Computed values

CaOsS₃ (space group #221)
functional: MACE-MPA-0 (machine-learned potential)
energy difference ΔE with respect to the I4/mcm phase: 318.2 meV/atom

fluorite-type Al2Cu (space group Fm-3m)
functional: EAM (force field)
energy difference ΔE with respect to the I4/mcm phase: 233.2 meV/atom

orthorhombic perovskite lanthanum scandium oxide
functional: MACE-MPA-0+D3(BJ) (machine-learned potential)
energy difference ΔE with respect to the I4/mcm phase: -56.76 meV/atom

TlAlH4 (space group C2/c)
functional: PW91
remark: doubtful: it includes the strain energy of another functional's geometry
energy difference ΔE with respect to the I4/mcm phase: -16.10 meV/atom

B2 indium(II) telluride
functional: PET-MAD-S 1.6 (machine-learned potential)
energy difference ΔE with respect to the I4/mcm phase: 279.3 meV/atom

LaAlO3 (space group P63/mmc)
functional: PBE
energy difference ΔE with respect to the I4/mcm phase: 218.0 meV/atom

thallium tetrafluoroaluminate (space group #123)
functional: rSCAN
remark: doubtful: it includes the strain energy of another functional's geometry
energy difference ΔE with respect to the I4/mcm phase: 1.22 meV/atom